Task: estimate the r2SCAN meta-GGA result for SrCaS2 (R-3m).
Answer: average volume per atom 25.4 Å³ per atom

Task: estimate the r2SCAN meta-GGA result for Li3Zn (I4/mmm) (on the lattice of Pd3Zn).
Answer: frequency of the lowest Γ-point optical mode (negative values denote imaginary frequencies) 192.8 cm⁻¹

Task: estimate the MACE-MPA-0+D3(BJ) (machine-learned potential) result for Ba3Sr3S2Se4 (Cm).
Answer: aggregate shear-wave velocity V$_{S}$ 2.457 km s⁻¹ and Θ$_{D}$ (elastic) 255.2 K

Task: estimate the HSE06+BSE result for AlN (F-43m) (at 8 GPa).
Answer: index of refraction at 589 nm (excitons included) 2.247
Experiment gives AlN (P63mc) at ambient pressure a refractive index of 2.15 (infrared).

Task: estimate the DFT (PBEsol) result for In$_{2}$GaAlP$_{4}$ (Cm).
Answer: frequency of the lowest Γ-point optical mode (negative values denote imaginary frequencies) 60.43 cm⁻¹

Q: What does HSE06 hybrid DFT give for Pd5Li (Cmmm) (remark: without LO-TO splitting)?
A: The highest optical phonon frequency at Γ is 347 cm⁻¹.

Q: What does r2SCAN meta-GGA give for rhombohedral Ti$_{2}$Ge$_{3}$C$_{5}$ (R3m)?
A: The average volume per atom is 12.4 Å³ per atom.

Q: What does r2SCAN meta-GGA give for CsKRb2Mg4Bi4 (I4mm) (on the lattice of CsKRb2Mg4Sb4) (remark: without LO-TO splitting)?
A: The highest optical phonon frequency at Γ is 260 cm⁻¹.